Calculated properties

According to r2SCAN meta-GGA, tetragonal MgCdSe₂ (P4̄m2) has a lowest optical phonon frequency at Γ (imaginary shown as negative) of 40.54 cm⁻¹.
At the r2SCAN meta-GGA level, YCrF6 (R-3) (-4.5% biaxial strain in the (0001) plane, other dimensions held) shows a lowest optical phonon frequency at Γ (imaginary shown as negative) of 85.66 cm⁻¹.
According to r2SCAN meta-GGA, orthorhombic Ti₃Ge₄Si₂ (C222) has a DOS within ~0.2 eV of EF of 0.413 states/eV per atom.
According to HSE06 hybrid DFT, trigonal BaInSb (P3m1) (remark: doubtful: it includes the strain energy of another functional's geometry) has a ΔEf of -0.8 eV per atom.
According to r2SCAN meta-GGA, cubic CaAgRhH₆ (F4̄3m) has a lowest optical phonon frequency at Γ (imaginary shown as negative) of 68.99 cm⁻¹, a mean high-frequency relative permittivity of 5.090, a directionally averaged long-wavelength refractive index of 2.256 and a ne − no of 0.000.
At the DFT (PBEsol) level, rhombohedral In₂Al₃AsP₄ (R3m) shows a directionally averaged hole effective mass (harmonic mean) of 0.262 m_e.
At the DFT (PBEsol) level, wurtz-kesterite Ag₂ZnSiS₄ ((010) in-plane biaxial strain of +1.5%) (remark: without LO-TO splitting) shows a top zone-centre optical mode of 500 cm⁻¹.
According to DFT (PBEsol), tetragonal CaNi₂Si₂N (I4/mmm) has an elastic stiffness c33 of 335.7 GPa, an elastic stiffness c44 of 66.88 GPa, a Poisson's ratio (Voigt–Reuss–Hill average) of 0.324, an isotropic aggregate VP of 6.852 km/s, a transverse elastic wave velocity in the polycrystal of 3.500 km/s and a Debye temperature from elastic constants of 490.5 K.